We ran r2SCAN on the (010) intermetallic CuZn<sub>3</sub>Ga surface (Cmcm, orthorhombic) (film thickness 23.0 Å) and found that its work function is 4.1 eV.
We ran LDA on the (100) surface of Ru4Ni3 (C2/m) (8.5 Å film) and found that its work function is 4.7 eV.
We ran vdW-DF2 on the (110) intermetallic Sc<sub>5</sub>Co<sub>4</sub>Pd surface (P4/mmm, tetragonal) (film thickness 8.7 Å) and found that its work function is 3.4 eV.
When the (001) face of magnesium gallium arsenide (MgGaAs) (C2, monoclinic) (film thickness 7.5 Å) is calculated with rVV10, the work function is 3.4 eV.